First-principles data

Crystal & Space group & Method & Result \\
\hline
Ca4CuAg & C2/c, no. 15 & r²SCAN & ε_2^inter(0.5 eV) 87; ε_2^inter(0.75 eV) 47; ε_2^inter(1 eV) 27; ε_2^inter(1.25 eV) 17; ε_2^inter(1.5 eV) 12; ε_2^inter(2 eV) 5.8 \\
Ta2WRu5B2 & P4/mbm, no. 127 & r²SCAN & ε_2^inter(0.5 eV) 6.1; ε_2^inter(0.75 eV) 4.1; ε_2^inter(1 eV) 9.2; ε_2^inter(1.25 eV) 17; ε_2^inter(1.5 eV) 22; ε_2^inter(2 eV) 25 \\
TiMnAs2 & P-3m1, no. 164 & r²SCAN & ε_2^inter(0.5 eV) 14; ε_2^inter(0.75 eV) 19; ε_2^inter(1 eV) 27; ε_2^inter(1.25 eV) 20; ε_2^inter(1.5 eV) 18; ε_2^inter(2 eV) 17 \\
InSn2 & I4/mmm & r²SCAN & ε_2^inter(0.5 eV) 153; ε_2^inter(0.75 eV) 81; ε_2^inter(1 eV) 50; ε_2^inter(1.25 eV) 36; ε_2^inter(1.5 eV) 33; ε_2^inter(2 eV) 25 \\
Mg2Au3Al2 & C2/m & r²SCAN & ε_2^inter(0.5 eV) 77; ε_2^inter(0.75 eV) 51; ε_2^inter(1 eV) 32; ε_2^inter(1.25 eV) 25; ε_2^inter(1.5 eV) 19; ε_2^inter(2 eV) 15 \\
ScPdSn4 & I4/mcm, no. 140 & r²SCAN & ε_2^inter(3 eV) 17; ε_2^inter(5 eV) 6.6 \\
Ca3PtSn3Bi2 & P-62m, no. 189 & r2SCAN+rVV10 & ε_2^inter(3 eV) 11; ε_2^inter(5 eV) 8.3 \\
LaAg2 & Imma & r²SCAN & ε_2^inter(3 eV) 6.5; ε_2^inter(5 eV) 5.8 \\
Hf3Rh2Pd & Cmmm, no. 65 & r²SCAN & ε_2^inter(3 eV) 6.6; ε_2^inter(5 eV) 13 \\
NiCu4Au5 & P4/mmm, no. 123 & r²SCAN & ε_2^inter(3 eV) 7.6; ε_2^inter(5 eV) 4.8 \\
MgHf3 & I4/mmm, no. 139 & r²SCAN & ε_2^inter(0.5 eV) 79; ε_2^inter(0.75 eV) 60; ε_2^inter(1 eV) 51; ε_2^inter(1.25 eV) 38; ε_2^inter(1.5 eV) 31; ε_2^inter(2 eV) 21 \\
Ca2Ag2Si & Immm, no. 71 & r²SCAN & ε_2^inter(3 eV) 7.1; ε_2^inter(5 eV) 5.0 \\